Within r2SCAN, HfCrSi [Pnma] is found to have a magnetization M of 0.00 μB per atom.
Within r2SCAN, HfTa2B4 [Immm] is found to have a mass density of 13.02 g/cm³, an energy above the convex hull of competing phases of 17 meV per atom, a cohesive energy of the solid of 7.67 eV atom⁻¹ and a DOS at the Fermi level of 0.13 per eV per atom.
Within r2SCAN, a MnFe3Si4(11-20) slab [R3] is found to have a surface energy σ of 1.98 J m⁻².
Within r2SCAN, Hf2(CN2)N2 [P-3m1] is found to have a formation energy of -1.31 eV atom⁻¹.
Heusler Pd2HfAl [Fm-3m] was studied in the RPA on the bulk modulus (on r2SCAN's orbitals), where its B_RPA equals 168 GPa.
Within r2SCAN+DMFT at 600 K, paramagnetic, Ba6Ni5O15 [R32] is found to have a largest instantaneous local magnetic moment along one axis from DMFT of 1.92 μ_B, a largest long-time local moment (z component, paramagnetic DMFT) of 1.88 μ_B and a calculated energy gap of the paramagnetic state from dynamical mean-field theory of 1.7 eV.
Within r2SCAN, perovskite potassium zinc trifluoride [Pm-3m] is found to have a formation energy of -2.84 eV atom⁻¹.
Cu2HgGeSe2S2 [C2] was studied in HSE06, where its calculated lowest direct bandgap equals 0.79 eV and its calculated Eg (with SOC) equals 0.77 eV.